Simulation summary

r²SCAN predicts that Zn7Se5Te2 in R3m has a calculated E<sub>g</sub>^dir of 1.021 eV.